Simulation summary

According to DFT (r2SCAN), vacancy-mediated migration of Sn in NbSi<sub>2</sub> (space group P6<sub>2</sub>22) (replacing silicon, with a silicon-site vacancy as its partner) has a Bader charge of Sn (at the transition state) of -0.15 e, a magnetic moment of Sn (at the transition state) of 0 μB, a relaxation volume (at the transition state) of 10.4 Å³, a shortest Sn-Si distance (at the transition state) of 2.63 Å and a shortest Sn-Nb distance (at the transition state) of 2.68 Å.
At the DFT (r2SCAN) level, a Sn-for-Mo substitution (SnMo) in AlMo<sub>3</sub> (space group Pm-3n) shows a Bader charge of Sn of -0.49 e, a magnetic moment of Sn of 0 μB, a relaxation volume of 6.9 Å³, a shortest Sn-Mo distance of 2.60 Å and a shortest Sn-Al distance of 2.81 Å.
According to r²SCAN on r²SCAN+rVV10 geometries, a Sn atom (in C6H18N3Sn; bonded to 3 N, and to Ni of the surface) of reacted Sn(NMe2)4 (split into C6H18N3Sn (on Ni and Si) and C2H6N (on Si)) on clean NiSi(010) surface (indexed in Pnma with b as the shortest axis) (at a coverage of 0.44/nm²) (remark: the thin slab distorts; the surface is metastable, as it has a lower form; other products may be lower) has a Bader charge of Sn (ground state) of 1.33 e, a Bader charge of Sn (with the core hole, counting its charge) of 1.43 e and an adsorbate's gain of Bader electrons with the core hole (which overstates the charge transfer) of 0.73.